HSE06 run on Ca4RhAg3 (R-3m), (10-10) surface, 5.8 Å film finished: density of states within about 0.2 eV of the Fermi level = 0.425 states/eV per atom
r2SCAN run on V5Cu (P2/m) finished: volume = 13.0 Å³/atom
HSE06 run on MnCo4Ni4, (100)-cut slab, with a thickness of about 11 Å, orientation given in the ordered crystal's own axes finished: density of states within about 0.2 eV of the Fermi level = 0.228 states/eV per atom, spin polarisation near the Fermi level = -3.42 %, largest spin moment on one atom = 3.834 μB
r2SCAN run on TiNb2Mo5 (No. 139), Ta at the Ti position, 1/4 substitution finished: substitution energy = -0.22 eV
r2SCAN run on HfWN(11-20) surface (No. 156), t_film = 7.8 Å finished: density of states within about 0.2 eV of the Fermi level = 0.544 states/eV per atom
HSE06 run on Ti2Ir6B (No. 225), Nb at the Ti position, 1/8 substitution finished: density of states within about 0.4 eV of the Fermi level = 0.301 states/eV per atom
rev-vdW-DF2 run on LaCu4Al8 (No. 12) finished: density of states within about 0.4 eV of the Fermi level = 0.287 states/eV per atom
LDA run on VPd5(100) surface (No. 65), t_film = 3.8 Å finished: net magnetic moment = 0.17 μB/atom
DD-RSH-CAM run on β-plumbous oxide (No. 57), Na at the Pb position, 1/16 substitution finished: largest spin moment on one atom = 0.212 μB
HSE06 run on Ga2AlSb3(10-10) surface (No. 186), t_film = 11.2 Å finished: surface energy = 0.49 J/m2
HSE06 run on AgSnCrSe3 (Cmcm), (010) surface, 14.4 Å film finished: largest spin moment on one atom = 3.069 μB
PBEsol run on Ta3Nb5 (Im-3m) finished: bulk modulus = 191 GPa
HISS run on NiMoO4 (Cmcm), (110) surface, 4.7 Å film finished: calculated band gap = 3.97 eV; vs experiment: bulk NiMoO4 (C2/m): band gap = 2.0 eV
vdW-DF-cx run on FeIr2 (P21/m) finished: density of states within about 0.4 eV of the Fermi level = 1.078 states/eV per atom, largest spin moment on one atom = 2.245 μB
PBEsol run on CaNi2O5(100) surface (No. 59), t_film = 7.2 Å finished: surface energy = 0.35 J/m2
r2SCAN+D3(BJ)-ATM run on Mg3Ag4Al (No. 166), neutral Ag vacancy (14-fold site), 32 atoms per supercell finished: density of states within about 0.4 eV of the Fermi level = 0.270 states/eV per atom
HSE06 run on Sr2AsI, (11-20)-cut slab, thickness ≈ 9 Å, indices referred to the ordered cell, N substituted for the outermost As finished: ionization energy = 3.00 eV
PBEsol run on Zr2TiN2 (No. 12), neutral N vacancy (next to 2 Ti and 4 Zr), 30 atoms per supercell finished: density of states within about 0.4 eV of the Fermi level = 0.509 states/eV per atom
r2SCAN+D3(BJ) run on Tl2O2ClBr (No. 25), Te at the Br position, 1/4 substitution finished: net spin moment of the cell = 1 μB, largest spin moment on one atom = 0.623 μB
LDA run on TiVGe (I4/mmm) finished: density of states within about 0.4 eV of the Fermi level = 0.663 states/eV per atom
HSE06+D3(BJ) run on hexagonal ZnIn2S4 (P-3m1) (remark: doubtful: the run may have ended in a false, metastable or unconverged electronic or spin state) finished: calculated widest gap near the Fermi level = 1.044 eV, calculated gap between filled and empty levels = 1.044 eV; vs experiment: ZnIn2S4 (phase not stated): band gap = 2.3 eV
LAK run on TaNb3N4 (Amm2) finished: calculated gap between filled and empty levels = 0.000 eV
r2SCAN run on Rh5Ge3(100) surface (No. 55), t_film = 8.1 Å finished: mean distance to the nearest neighbour = 2.450 Å, distance between the film's outermost nuclei = 6.904 Å, shortest distance between two atoms = 2.414 Å
HSE06 run on 2H-YCuO2(11-20) surface (No. 194), t_film = 8.8 Å finished: electron affinity = 1.38 eV